Computed values

When gaseous PMe2(NEtMe) (name: (ethylmethylamino)dimethylphosphine) is calculated with G0W0@ωB97X-D3(BJ)//ωB97X-D3(BJ) (remark: not checked against measurements), the binding energy of occupied level 16 (counted from the highest, with levels of like energy grouped) is 22.1 eV, the binding energy of occupied level 17 (counted from the highest, with levels of like energy grouped) is 23.4 eV, the binding energy of occupied level 18 (counted from the highest, with levels of like energy grouped) is 24.0 eV and the binding energy of occupied level 19 (counted from the highest, with levels of like energy grouped) is 28.0 eV.